SnS2/WS2 heterobilayer by HSE06 with r²SCAN's spin-orbit shift -> theoretical band gap Eg of WS2 2.044 eV, theoretical band gap Eg of SnS2 2.457 eV
MoxW1−xSe2 (x = 0.5)/MoS2 heterobilayer by HSE06 with r²SCAN's spin-orbit shift -> theoretical band gap Eg of MoS2 2.074 eV, theoretical band gap Eg of Mo0.5W0.5Se2 1.759 eV